Simulation summary

Ga substituting for As near the interface of HfO2 on GaAs(110), 7.3 Å deep in GaAs, measured from interface 1 (upper (110) face of GaAs against HfO2), 4 Ga neighbours
functional: HSE
remark: one site in one model; this method missed its lab check
vertical charge transition level above the GaAs VBM (charge -1 → -2): 0.92 eV
Franck-Condon shift in the final state of the -1 → -2 charge transition: 0.25 eV
vertical charge transition level above the GaAs VBM (charge -2 → -1): 0.45 eV
Franck-Condon shift in the final state of the -2 → -1 charge transition: 0.22 eV
mass-weighted displacement ΔQ between charge states -1 and -2: 3.1 amu^½ Å